First-principles data

hybrid DFT (HSE06) run on Hf4Mn2Fe3Co3 (R-3m, no. 166) finished: density of states N(E) averaged over approximately EF ± 0.4 eV = 0.350 states/eV per atom, spin polarization near the Fermi level = 5.50 %, highest spin moment of any atom = 3.192 μB